TiAsSe (Immm, no. 71) was studied in DFT-r2SCAN, where its elastic stiffness constant C11 equals 175 GPa, its elastic stiffness constant C12 equals 30.5 GPa, its elastic stiffness constant C13 equals 77.3 GPa, its elastic stiffness constant C22 equals 275 GPa, its elastic stiffness constant C23 equals 46.3 GPa and its elastic stiffness constant C33 equals 177 GPa.
Within r2SCAN+rVV10, Nd₃Au₃Bi₄ (I-43d, no. 220) is found to have a CBM effective mass of 0.20 m₀.
La₂(CN₂)₃ (R-3c, no. 167) was studied in r2SCAN shifted to the HSE06 gap, where its refractive index in the long-wavelength limit equals 1.86, its ε_inf equals 3.46, its n at 589 nm equals 1.91, its Δn(λ → ∞) equals 0.492, its Δn(589 nm) equals 0.550 and its Abbe number equals 22.
Within DFT-r2SCAN, BaSrIn₂Sn₂ (P6₃/mmc, no. 194) is found to have a G of 22.3 GPa, a Young's modulus (Y) of 55.2 GPa, a negative ratio of transverse to axial strain of 0.24, a crystallographic density Dx of 5.72 g/cm³, a bulk modulus of 32.7 GPa and an AU of 1.1.
Within DFT-r2SCAN, WRhIr₄ (Cmmm, no. 65) is found to have a ρλ along the worst axis of 13.8 ×10⁻¹⁶ Ω m².
Within r2SCAN+rVV10, GdAsTe (Pnma, no. 62) is found to have a Gd 5d orbital occupancy per atom of 2.1, a Gd 4f orbital occupancy per atom of 7.1, a band center ε_4f − E_VBM of occupied Gd states of -5.40 eV, an As 4s orbital occupancy per atom of 1.7, a band center ε_4s − E_VBM of occupied As states of -10.70 eV and an As 4p orbital occupancy per atom of 3.4.
Within r2SCAN+U, CsMn₄O₈ (C2/m, no. 12) is found to have an average partial charge on cesium by Bader partitioning of 0.93 e, an average partial charge on manganese by Bader partitioning of 1.94 e and an average partial charge on oxygen by Bader partitioning of -1.09 e.
Rb₅Ce₂F₁₂ (C2/m, no. 12) was studied in r2SCAN+U, where its Ce local moment equals 0.49 Bohr magnetons.
Bi₂CuPdO₆ (P2₁/c, no. 14) was studied in r2SCAN+U, where its Bi 6s orbital occupancy per atom equals 1.8, its band center ε_6s − E_VBM of occupied Bi states equals -8.59 eV, its Bi 6p orbital occupancy per atom equals 1.3, its band center ε_6p − E_VBM of occupied Bi states equals -3.91 eV, its Cu 3d orbital occupancy per atom equals 9.2 and its band center ε_3d − E_VBM of occupied Cu states equals -3.84 eV.
Within DFT-r2SCAN, YPd₇Au₄ (P-1, no. 2) is found to have a formation energy from the elements of -0.37 eV atom⁻¹.
Zr₃Pd₂Si₄ (C2/m, no. 12) was studied in DFT-HSE06, where its calculated band gap equals 0.00 eV.
Within DFT-r2SCAN, Li3YPu2S6 (C2/m) is found to have an Y 4d orbital occupancy per atom of 1.7, a Pu 6d orbital occupancy per atom of 2.1, a Pu 5f orbital occupancy per atom of 5.3, a band center ε_5f − E_VBM of occupied Pu states of -0.61 eV, a S 3p orbital occupancy per atom of 4.8 and a band center ε_3p − E_VBM of occupied S states of -2.93 eV.